Computed values

r2SCAN predicts that the (P(Se)–O(Se)) defect complex in 2H-tungsten(IV) selenide (2H, lattice fixed at experiment, q = 0, C1) has an average O–W bond length over 3 bonds to the defect O of 2.064 Å, an average P–W bond length over 3 bonds to the defect P of 2.412 Å and a net spin magnetic moment of 1 μB.